Calculated properties

Compound; Symmetry; Functional; Result
NbNiRhGa; I-4m2; r²SCAN; "μ_0M_s 0.21 T; P(E_F) 11 %"
Zr7Bi2; P-62m; r²SCAN; density of states at the Fermi energy 0.70 per eV per atom
La8BiSb5; I-4; r2SCAN+rVV10; calculated band-gap energy 0.00 eV
NiP2TeO8; P21/m; r2SCAN+U; net spin moment 0.00 μB per atom